Compound	Symmetry	Case	Method	Remark	Result
Ni$_2$Pt$_2$Al	C2/m	-	hybrid DFT (HSE06)	-	density of states within about 0.2 eV of the Fermi level 0.618 states/eV per atom; shear modulus (Hill average) 58.47 GPa; Young's modulus (Hill average) 159.8 GPa; Poisson's ratio (Hill average) 0.366; longitudinal speed of sound in a polycrystal 4.501 km/s; transverse speed of sound in a polycrystal 2.068 km/s
BaMg$_3$C$_4$N$_8$	R-3m	-	DFT (PBEsol)	-	volume 12.8 Å³ per atom
In$_3$GaTe$_2$Se$_2$	R3m	+0.75% shear strain between [1-100] and [11-20]	rVV10	-	lowest optical phonon at the zone centre (negative if imaginary) 18.46 cm⁻¹
Ca$_2$AlF$_8$	C2/m	+3% shear strain between [100] and [010]	r2SCAN+D3(BJ)	-	density of states within about 0.4 eV of the Fermi level 1.046 states/eV per atom; energy relative to the unstrained cell 0.557 meV/atom; shear stress 0.480 GPa
ZrRu$_2$Si$_2$	I4/mmm	-	hybrid DFT (HSE06)	doubtful: it includes the strain energy of another functional's geometry	formation energy -0.97 eV per atom
Ta$_3$ZrC$_4$	P-6m2	-	hybrid DFT (HSE06)	doubtful: it includes the strain energy of another functional's geometry	formation energy -0.67 eV per atom
HfNb3Zn4	I4/mmm	-	MACE-MPA-0 (machine-learned potential)	-	formation energy -0.10 eV per atom
Sr$_2$PdPtH$_8$	C2/m	-	DFT (r2SCAN)	-	mean electron effective mass 0.33 electron masses
Ba$_2$Ga$_3$Si	P6/mmm	-3% biaxial strain in the (11-20) plane, other dimensions held	optPBE-vdW	-	density of states within about 0.4 eV of the Fermi level 0.497 states/eV per atom; energy relative to the unstrained cell 17.52 meV/atom; mean in-plane stress, positive in tension -3.511 GPa
B$_4$P$_3$N	Imm2	+3% biaxial strain in the (010) plane, other dimensions held	evGW@r2SCAN	-	calculated band gap 1.15 eV
ZnBeSe$_2$	I-42d	+1.5% shear strain between [110] and [001]	DFT (PBEsol)	-	static dielectric constant 9.2
NbCo$_3$Si$_4$	R3	-	DFT (PBEsol)	-	volume 12.1 Å³ per atom